First-principles data

formula; space group; theory; result; experimental value
CeCo₄B₄; No. 137; r²SCAN; "d ln M/d ln V 1.82; bulk modulus 231 GPa"; -
LiGa(SeO₄)₂; No. 12; r²SCAN; "energy above the convex hull 2 meV/atom; cohesive energy 3.87 eV per atom; ρ 4.23 g/cm3"; -
Li₄Y₅Tl₄; No. 87; r²SCAN; "zz component of the Li electric-field-gradient tensor in its principal axis system -0.09 ×10²¹ V/m²; Li-site field-gradient asymmetry parameter 0.84; Li quadrupolar coupling magnitude 0.087 MHz; highest Li NQR frequency 0.048 MHz; zz component of the Tl electric-field-gradient tensor in its principal axis system 37.0 ×10²¹ V/m²; Tl-site field-gradient asymmetry parameter 0.67"; -
Ge₂P₂Se₆; No. 7; r²SCAN+rVV10; "energy above the convex hull 50 meV/atom; cohesive energy 3.31 eV per atom; ρ 4.44 g/cm3"; Ge2P2Se6 (amorphous): density = 3.9 g/cm³ (glass)
Fe₆Pd₁₂N; No. 166; r²SCAN; "mean Bader atomic volume of iron 10.4 Å³; mean Bader atomic volume of palladium 15.7 Å³; mean Bader atomic volume of nitrogen 10.2 Å³"; -
phospham; No. 13; r²SCAN; "P 3p PDOS per atom integrated over occupied states 1.5; mean energy of the filled phosphorus 3p states measured from the valence band edge -7.02 eV; N 2p PDOS per atom integrated over occupied states 4.4; mean energy of the filled nitrogen 2p states measured from the valence band edge -3.98 eV; H 1s PDOS per atom integrated over occupied states 0.4; mean energy of the filled hydrogen 1s states measured from the valence band edge -7.44 eV"; -
Y₃IrPt₂In₃; No. 189; r²SCAN; "mean Bader atomic volume of yttrium 15.4 Å³; mean Bader atomic volume of iridium 25.7 Å³; mean Bader atomic volume of platinum 29.6 Å³; mean Bader atomic volume of indium 21.1 Å³"; -
Zr₄AlSi; No. 124; r²SCAN; "shear modulus 72.9 GPa; E-modulus 181 GPa; lateral contraction ratio ν 0.24; ρ 5.76 g/cm3; bulk modulus 116 GPa; universal anisotropy index (5G_V/GR + KV/KR − 6) 0.35"; -